Calculated properties

HSE06 gives the (110) surface of InCoRhSc (F-43m, cubic) (film 4.4 angstroms in thickness) a work function Φ of 3.9 eV.
r2SCAN predicts that a palladium dopant on a silver site in disilver trioxide (Fdd2, orthorhombic) (1-in-12 replacement) has a calculated largest E_g near the Fermi energy of 0.319 eV and a calculated gap between the highest occupied and lowest unoccupied levels of 0.319 eV.
PBEsol predicts that a neutral Kr interstitial in Sr2Ga2Ge (C2/m) (30-atom cell, from the pure elements) has an energy of formation of 3.1 eV.
HSE06 gives the (010) surface of Sn4AgAuNi2 (C2/m, monoclinic) (film 10.2 angstroms in thickness) an electronic DOS in a window of about ±0.2 eV centered on the Fermi energy of 0.423 states/eV per atom.
HSE06 gives ordered Sn0.125Ge0.625Si0.25 (I-4, tetragonal) a calculated largest E_g near the Fermi energy of 0.782 eV and a calculated gap between the highest occupied and lowest unoccupied levels of 0.782 eV.
LDA predicts that a silicon dopant on a gallium site in GaPdO2 (P63/mmc, hexagonal) (25% Si doping) has an electronic DOS in a window of about ±0.4 eV centered on the Fermi energy of 0.295 states/eV per atom.
PBEsol+DMFT gives a 2D form of ReMoSe4 (Pmmn, orthorhombic) (layer number N = 1) a calculated energy gap of 0.0 eV.
SevenNet-l3i5 (machine-learned potential) gives Sc4FeBi (C2/c) an atomic volume of 22 Å3/atom.
r2SCAN gives Ru3V (Pm-3m, cubic) a unit-cell parameter a of 3.775 Å, a crystal density of 10.93 g cm⁻³, a mean nearest-neighbour distance of 2.669 Å and a minimum atomic pair distance r_min of 2.669 Å.
r2SCAN predicts that the (0001) surface of Ti3In2 (R-3m) (9.8 Å film) has an electronic DOS in a window of about ±0.2 eV centered on the Fermi energy of 0.872 states/eV per atom, a DOS spin polarization near E_F of 9.39 % and a largest on-site spin moment of 0.948 μ_B.
PBEsol predicts that a cesium dopant on a barium site (site 3 of 3) in Nb2Ba4O9 (P63/m, hexagonal) (1-in-8 replacement) has a total spin magnetic moment of the cell of 1 μ_B and a largest on-site spin moment of 0.233 μ_B.
PBEsol predicts that ZrMgK2Se4 (P2/m, monoclinic) (remark: doubtful) has a static dielectric constant ε_0 of 32.
r2SCAN gives the (110) surface of AlRhRuSi (F-43m, cubic) (film 6.2 angstroms in thickness) a surface energy σ of 1.8 J m-2.
PET-MAD-S 1.6 (machine-learned potential) predicts that a neutral nitrogen vacancy defect (site 1 of 2) in Nb8CN3 (P-3m1, trigonal) (48-atom supercell, referenced to the pure elements) has an energy of formation of 3.1 eV.
r2SCAN predicts that Cd substituting for Mg (next to 9 Mg and 3 Zr) in Mg3Zr2 (R-3m) (8.33% Cd) has a unit-cell parameter a of 3.223 Å, a unit-cell parameter c of 38.66 Å, a mean dopant-site bond length (CN = 12) of 3.202 Å and a volume change per atom of -0.650 %.
rMS-RPBEl predicts that Sc3Sn (Pm-3m) has an electronic DOS in a window of about ±0.4 eV centered on the Fermi energy of 1.574 states/eV per atom.
LDA predicts that the (110) surface of Hf4MnFe3 (P4/mmm) (11.0 Å film) (remark: doubtful: it includes the strain energy of another functional's geometry) has a surface energy σ of 2.8 J m-2.
PBEsol predicts that Pd3K2Te4 (Fmmm, orthorhombic) has a frequency of the lowest Γ-point optical mode (negative values denote imaginary frequencies) of 46.60 1/cm.
r2SCAN+D3(BJ) predicts that a 2D form of InSiS3 (C2/m, monoclinic) (layer number N = 1) has a CBM effective mass of 0.52 m0.
HISS predicts that the (11-20) surface of LiBa2CuP2 (P-6m2) (4.3 Å film) has an ionization potential of 2.6 eV.
DD-r2SCANH gives Al4CdP4Se (R3m, rhombohedral) a calculated largest E_g near the Fermi energy of 2.579 eV and a calculated gap between the highest occupied and lowest unoccupied levels of 2.579 eV.
PBEsol gives Ru7Ti5 (P-3m1, trigonal) an atomic volume of 15 Å3/atom.
r2SCAN predicts that the (311) surface of Cu3Au-type InNi3 (film 6.7 angstroms in thickness) has a total magnetic moment per atom of 0.3 Bohr magnetons per atom.
MACE-MPA-0 (machine-learned potential) predicts that NiMnPd6S8 (P2/m, monoclinic) has a ΔH_f of -0.4 eV/atom.